{"formula": "trigonal NbWS₂Te₂", "sg": "No. 156", "xc": "PBE+D3(BJ)", "formation energy [eV per atom]": -0.6}
{"formula": "orthorhombic Sn₅S₄Se", "sg": "No. 71", "xc": "PBE", "formation energy [eV per atom]": -0.4}